the gas-phase dissociation BH(NEtMe) → BH + NEtMe; B2GP-PLYP-D3(BJ)//ωB97X-D3(BJ) (remark: not checked against measurements); dissociation energy at 0 K 4.71 eV
elementary step CNH2* + * → NH2* + C* on Mo(110); rev-vdW-DF2 (remark: this method missed its lab check); activation energy from the adsorbed reactant 1.04 eV
wurtzite GaN, complex formed by substitutional Si on the Ga site and the N vacancy, net spin 1 μB at charge +3 and 0 μB at charge +2, in a metastable form at charge +2; DD-r2SCAN (remark: one charge is never the lowest (negative U); the pair isn't bound at some charges; from an extrapolated curve; such barriers missed their lab check, and real ones can be far lower); classical barrier for electron capture at charge state +3 (configuration-coordinate diagram) 1.17 eV
gaseous Co(OSi(OH)3)Cp; r2SCAN-D4//ωB97X-D3(BJ); energy of the doublet relative to the quartet -0.1 kJ/mol
monoclinic HfO2 in P21/c, Ru on Hf's site, in its lowest form at each charge; DD-r2SCAN (remark: the supercell may bias an open shell's anisotropy; not checked against measurements); ∂E^f/∂ε_biax, (001) plane, tensile ε > 0, q = -1, EF = VBM 23 meV/%; first derivative of the defect formation energy with respect to tensile strain, [100] uniaxial stress, q = -1, Fermi level pinned at the top of the valence band -57 meV/%
the reaction Si3H8* → SiH3SiH2* + SiH3* on Si-terminated IrSi(011) (axes b < a < c); optB88-vdW//rev-vdW-DF2 (remark: the same calculation in rev-vdW-DF2 missed its lab check; it probably has a faster way to split; only an estimate, as no saddle converged); activation energy from the adsorbed reactant 0.29 eV; TS energy vs. gas-phase reactant -0.34 eV
gaseous C6HF5, name: pentafluorobenzene; B2GP-PLYP-D3(BJ)//ωB97X-D3(BJ); vertical ionization potential 9.89 eV; adiabatic ionization energy 9.52 eV; AEA 0.17 eV
beta-Si3N4 in P63/m, P on Si's site next to interstitial O, charge 0, spin 1/2, about Cs symmetry, nucleus: Si with 4 N at 1.73 to 1.74 Å, 3.35 Å from the atom with the most spin, mean of 2 alike; DD-PBE0 on HSE06 geometries; site spin magnetisation (Voronoi-cell integration) 0.000 electrons
isolated neutral Cr–Pd atom pair, lowest electronic state found, spin-unrestricted; scalar-relativistic r2SCAN; number of unpaired electrons (nα − nβ) at r = 0.6 Å 2; number of unpaired electrons (nα − nβ) at r = 0.7 Å 4; number of unpaired electrons (nα − nβ) at r = 0.8 Å 4; number of unpaired electrons (nα − nβ) at r = 0.9 Å 4; number of unpaired electrons (nα − nβ) at r = 1 Å 4; number of unpaired electrons (nα − nβ) at r = 1.2 Å 2
aqueous conversion of [Nb(O2)3(H2O)]⁻ (roughly capped octahedral, singlet, ligand bound by 6 O) to [Nb(O2)3(H2O)2]⁻ (dodecahedral, singlet, ligand bound by 6 O), balanced by liquid water; ligand, in any protonation state: peroxide; ωB97M-V/SMD//B3LYP-D4 with no outer waters (remark: not checked against measurements); standard Gibbs free energy change at 25 °C 6.5 kJ mol⁻¹
Si dangling bond (backed by two O and one Si) with B in place of the Si near the interface of SiO2 on Si(110), 1.4 Å into the amorphous SiO2 from interface 1; DFT-HSE06 (remark: one site in one model; not checked against measurements); passivation reaction energy (negative if exothermic) exchanging atoms with α-rhombohedral B and Si (Fermi level at mid-gap of Si) -1.01 eV
hexagonal Ir3La7 in P63mc, No. 186, r2SCAN structure; r2SCAN + Boltzmann transport with a constant relaxation time (remark: this method missed its lab check on Hall coefficients for a constant mean free path); ordinary low-field Hall coefficient RH for B ∥ a at 295 K (negative for electrons) 5.99 ×10⁻¹⁰ m³/C; normal Hall coefficient at 295 K in a weak magnetic field parallel to c (negative for n-type conduction) 7.63 ×10⁻¹⁰ m³/C; orientationally averaged weak-field ordinary Hall coefficient at 295 K 6.54 ×10⁻¹⁰ m³/C
interstitial molecular O2 in amorphous In-Ga-Zn-O with In:Ga:Zn of 5:1:6, at a site beside a void where it rests at charge 0 as a triplet O2 molecule, with O bonded to In at 2.64 Å, and O bonded to Zn at 2.29 Å, Zn at 2.38 Å, Fermi level at the conduction band minimum, against O2 gas; DFT-r2SCAN (remark: a learned potential made the glass; not checked against measurements, and a related check on crystals missed; without dispersion; one site in one model; includes a lasting rearrangement of the glass); energy required to form the defect in charge state -1 0.40 eV; energy required to form the defect in charge state -2 -0.05 eV
the gas-phase reaction Ru(C6H6)(dmbd) → Ru(C6H6) + dmbd, dmbd: 2,3-dimethylbutadiene; r2SCAN-D4//PBE0-D3(BJ) (remark: not checked against measurements); ΔH_diss(298 K) of the bond 361.5 kJ mol⁻¹
a free-standing (100) film of 6 cation layers cut from polar orthorhombic (Pca21) Hf0.5Zr0.5O2, polar axis c, Hf and Zr in alternate planes, with 2 × (O added as a peroxide) on each face per 26 Å² cell; one-shot HSE06 on r2SCAN+rVV10 orbitals and geometries (remark: not checked against measurements); surface energy (mean of both faces, relative to the crystal and free O2 at 0 K) 2.13 J/m2; relative energy ΔE taking the bulk m-phase (P21/c) and isolated O2 at 0 K as zero 630.8 meV per cation; bulk energy of the parent phase with respect to monoclinic P21/c bulk 66.1 meV per cation; adsorption energy per O atom as peroxide, relative to the bare film and O2 (negative if favorable) 0.539 eV; change in ionization potential relative to the bare film (from the bulk VBM, averaged over both surfaces) 1.16 eV
hydrogen-passivated Si0.5Ge0.5(100)-2×1 surface with a single H bonded to every dimer atom, etch step (*GeH)(*Si)2SiF + HF(g) → (*GeH)(*Si)SiF2 + *SiH (HF breaking the Si-Si back bond), at the Si that starts bonded to F at 1.62, Si at 2.35, Si at 2.36 and Ge at 2.46 Å, whose 2.36 Å bond breaks, 1.22 nm² cell; r2SCAN+rVV10 (remark: its k-points omit Γ, so the gap may be too wide; one random arrangement of the alloy); slab HOMO energy vs. vacuum before the reaction step -5.23 eV; slab LUMO energy vs. vacuum before the reaction step -3.62 eV